compound  system  method  remark  result
amorphous In-Ga-Zn oxide (In:Ga:Zn = 2:1:2)  metal with a share of the trapped electrons at an O vacancy (charge 0)  LAK on r2SCAN geometries  such values missed their lab check; a learned potential made the glass; some sites may ionize in a larger cell; some sites include a lasting rearrangement of the glass  maximum absolute ⁷¹Ga quadrupolar coupling constant C_Q among 16 sites where that atom is Ga 34.6 MHz; 1σ width of the distribution of ⁷¹Ga quadrupolar coupling magnitudes C_Q over 16 sites where that atom is gallium 6.1 MHz; site-averaged size of the nuclear quadrupole coupling constant C_Q of ⁷¹Ga over 13 sites with 3 O neighbors 19.0 MHz
a-InGaZnO₄ obtained at a quenching rate of 3 K ps⁻¹  metal atom (of those within 4 Å) whose 1s level changes most at interstitial H (charge +1)  r²SCAN  such values missed their lab check; a learned potential made the glass; some sites include a lasting rearrangement of the glass  site-averaged magnitude of the ⁷¹Ga NMR quadrupolar coupling C_Q (8 such Ga sites) 17.6 MHz; absolute ⁷¹Ga C_Q (lowest of 8 sites where that metal is Ga) 3.2 MHz; maximum absolute ⁷¹Ga quadrupolar coupling constant C_Q among 8 sites where that atom is Ga 33.1 MHz; 1σ width of the distribution of ⁷¹Ga quadrupolar coupling magnitudes C_Q over 8 sites where that atom is gallium 10.0 MHz